First-principles data

Crystal  Space group  System  Theory  Remark  Result
CsSbPo2  P21/c  substitutional Mg impurity at the Sb site (Mg_Sb), in the growth regime where the defect forms most readily  r2SCAN+rVV10 with HSE06 band edges  -  energy of defect formation with the Fermi level at the gap centre 0.73 eV
Bi2Si3O9  P63/m  (0001) slab, top layer Bi, then 3 O, from the bulk band edges  HSE06  -  electron affinity χ 0.23 eV
Mg3BiN  Pm-3m  Co on Mg's site  r2SCAN with HSE06 band edges  -  zero-phonon line for hole capture in charge state -1 0.84 eV; lattice reorganization energy λ (h⁺ capture, initial q = -1) 0.27 eV; average phonon energy ⟨ħω⟩ for hole trapping at a defect of charge -1 42 meV; Huang–Rhys factor (lower bound) for hole capture in the -1 charge state 6.5; crossing-point barrier for nonradiative multiphonon hole capture by the center in charge state -1 0.30 eV; emission maximum assuming radiative hole capture by a center of charge -1 0.57 eV
CuMnCr4Se8  F-43m  (311) slab, top layer Se (out of 3 Se), then Cr, 3 Se and Se and, on the other side, top layer 2 Se (out of 3 Se), then Se  r2SCAN  -  surface energy averaged over both terminations 0.70 J/m^2; average tensile surface stress (τ_11 + τ_22)/2 0.4 N/m
BaTb2S4  Pnma  Zr on Tb's site, site 4c at 0.08 0.25 0.9  r2SCAN+rVV10 with HSE06 band edges  further charges may be stable  zero-phonon line for hole capture in charge state 0 2.28 eV; lattice reorganization energy λ (h⁺ capture, initial q = 0) 0.34 eV; average phonon energy ⟨ħω⟩ for hole trapping at a defect of charge 0 33 meV; Huang–Rhys factor (lower bound) for hole capture in the 0 charge state 10.3; crossing-point barrier for nonradiative multiphonon hole capture by the center in charge state 0 2.74 eV; emission maximum assuming radiative hole capture by a center of charge 0 1.93 eV
cubic perovskite barium zirconium oxide  -  interstitial O (O_i)  r2SCAN with HSE06 band edges  further charges may be stable  ε(0/−2) − E_v 2.54 eV; E_c − ε(0/−2) 2.15 eV
zinc-blende indium monophosphide  -  Zn-Be pair (Zn_In–Be_In)  r2SCAN  the host may rearrange around Be_In–Zn_In(0)  ε(0/−2) − E_v 0.09 eV
orthorhombic perovskite CaCrO3  -  (010) slab, top layer CaO, then O, from the bulk band edges  r2SCAN+U  -  electron affinity χ 2.89 eV
Li3PrSb2  P-3m1  (0001) slab, top layer half a plane of Li, then Li and Sb  r2SCAN  -  displacement of surface lithium atoms away from the middle of the slab -0.51 Å
Sr2TmTaO6  P21/c  (001) slab, top layer O, then 2 Sr, from the bulk band edges  r2SCAN  4f levels left out  electron affinity χ 0.07 eV
YPSe3S  P-1  vacancy on the Se sublattice (V_Se), Wyckoff position 2i (0.12, 0.53, 0.77)  DD-RSH-CAM  further charges may be stable  ε(+2/+1) − E_v 0.36 eV; E_c − ε(+2/+1) 2.23 eV; ε(+1/0) − E_v 0.83 eV; E_c − ε(+1/0) 1.76 eV
BaSi2O2N2  Pbcn  (100) surface, ending in half a plane of Ba over O, from the bulk band edges  HSE06  -  IP 3.17 eV